compound  system  functional  remark  core-level Zn 2p3/2 binding energy (from the vacuum level of the adsorbate-free surface, calibrated to one measured line) [eV]
bare wurtzite ZnO(10-10)  surface Zn atom (bonded to 3 O, and to S of the adsorbate; 0.2 Å above the adsorbate-free surface's top heavy atom) beside reacted EtSH (split into C2H5S (on Zn) and H (on O)), coverage 0.75 per nm²  PBEsol ΔSCF on r²SCAN+rVV10 geometries  its lab check passed, but had no case like this; its calibration, in a metal, may not carry over; other products may be lower  1025.99